Simulation summary

| crystal | symmetry | case | functional | remark | result |
|---|---|---|---|---|---|
| Ag5Al4 | I4/mmm | neutral vacant Al site (VAl), 27-atom simulation cell | r2SCAN+D3(BJ) | - | density of electronic states g(E) within roughly 0.4 eV on either side of the Fermi level 0.288 states/eV per atom |
| LiSc2RuO6 | P2_1/c | neutral Li antisite on the Ru site (LiRu), 40-atom simulation cell | DFT-PBEsol | not the ground state | net spin magnetization integrated over the cell 5 Bohr magnetons; maximum local spin moment 1.003 Bohr magnetons |
| TiRh7 | Fm-3m | Zr on the Ti site (ZrTi), substituted fraction x = 1/4 | hybrid DFT (HSE06) | - | density of electronic states g(E) within roughly 0.4 eV on either side of the Fermi level 0.716 states/eV per atom |
| Fe2Co3 | I4/mmm | neutral Fe antisite on the Co site (FeCo) (8-fold site), 25-atom simulation cell, Fe-rich chemical potentials | hybrid DFT (HSE06) | doubtful: it includes the strain energy of another functional's geometry | defect formation enthalpy ΔH_f 0.38 eV |